First-principles data

product complex of the gas-phase ligand exchange Sc(N(CH3)2)3 + Zn(C2H5)2 → Sc(N(CH3)2)2(C2H5) + Zn(N(CH3)2)(C2H5), spin-zero state by ωB97X-D3(BJ) => Zn–N separation for the bond created by the reaction 2.04 angstrom, Mayer bond order of the new Zn–N bond made by the reaction 0.43